Calculated properties

r²SCAN run on Mg2ZrCu (space group P4mm) finished: interband ε2 (0.5 eV) = 29, interband ε2 (0.75 eV) = 32, interband ε2 (1 eV) = 24, interband ε2 (1.25 eV) = 18, interband ε2 (1.5 eV) = 18, interband ε2 (2 eV) = 19